When the (10-10) surface of Co1 Sn8 [P-62m, hexagonal] (thickness t = 13.9 Å) is calculated with DFT (PBEsol), the average DOS within approximately ±0.2 eV of the Fermi level is 0.564 states/eV per atom.
When a 2D sheet of tantalum ditelluride [P-6m2, hexagonal] (2 ML) is calculated with DFT (r2SCAN), the average DOS within approximately ±0.2 eV of the Fermi level is 0.855 states/eV per atom.
When La4 Se5 Sr1 [I4/mmm, tetragonal] is calculated with DFT (r2SCAN), the average DOS within approximately ±0.2 eV of the Fermi level is 0.526 states/eV per atom.
When the (010) surface of Ir6 Nb1 Ti5 [Immm, orthorhombic] (thickness t = 10.5 Å) is calculated with DFT (r2SCAN), the average DOS within approximately ±0.2 eV of the Fermi level is 0.537 states/eV per atom.
We ran hybrid DFT (HSE06) on the (110) surface of Au1 Ru2 Y3 [P4/mmm, tetragonal] (thickness t = 7.2 Å) and found that its average DOS within approximately ±0.2 eV of the Fermi level is 0.802 states/eV per atom.
We ran hybrid DFT (HSE06) on Pt1 Rh2 V1 [Ama2, orthorhombic] and found that its average DOS within approximately ±0.2 eV of the Fermi level is 0.555 states/eV per atom.
We ran DFT (PBEsol) on Hf1 O6 Pb2 Ru1 [I4/m, tetragonal] and found that its average DOS within approximately ±0.2 eV of the Fermi level is 0.303 states/eV per atom, its spin polarization P close to the Fermi level is -89.43 % and its highest spin magnetic moment among all atomic sites is 1.150 μ_B.
We ran DFT (r2SCAN) on the (010) surface of As1 Hf1 Rh1 [Pnma, orthorhombic] (thickness t = 7.8 Å) and found that its average DOS within approximately ±0.2 eV of the Fermi level is 0.497 states/eV per atom.
When the (10-10) surface of W3Mo3Al2 [R32] (10.1 Å film) is calculated with optPBE-vdW, the average DOS within approximately ±0.2 eV of the Fermi level is 0.806 states/eV per atom.
When TaW2 [C2/m] is calculated with DFT (r2SCAN), the average DOS within approximately ±0.2 eV of the Fermi level is 0.408 states/eV per atom.
When the (0001) surface of N2 Nb3 [R-3c, rhombohedral] (thickness t = 10.3 Å) is calculated with hybrid DFT (HSE06), the average DOS within approximately ±0.2 eV of the Fermi level is 0.506 states/eV per atom.
We ran DFT (PBEsol) on the (10-10) surface of Ta4W5 [P-3m1] (7.8 Å film) and found that its average DOS within approximately ±0.2 eV of the Fermi level is 0.976 states/eV per atom.
When the (010) surface of Al1 In2 Sb3 [Cm, monoclinic] (thickness t = 5.8 Å) is calculated with DFT (PBEsol), the average DOS within approximately ±0.2 eV of the Fermi level is 0.356 states/eV per atom.
When the (100) surface of Au2 Mg1 Sc2 [P4/mbm, tetragonal] (thickness t = 19.1 Å) is calculated with DFT (r2SCAN) (remark: doubtful: the cells may differ in a second way, such as a distortion that only some of them made, so their differences needn't come from the stated change), the average DOS within approximately ±0.2 eV of the Fermi level is 0.694 states/eV per atom.
We ran HISS on the (100) surface of Co1 Pt2 [I4/mmm, tetragonal] (thickness t = 5.4 Å) and found that its average DOS within approximately ±0.2 eV of the Fermi level is 0.285 states/eV per atom, its spin polarization P close to the Fermi level is 28.88 % and its highest spin magnetic moment among all atomic sites is 2.491 μ_B.
We ran HSE12 on Mo1 Nb4 Ta4 [I4/mmm, tetragonal] and found that its average DOS within approximately ±0.2 eV of the Fermi level is 0.924 states/eV per atom.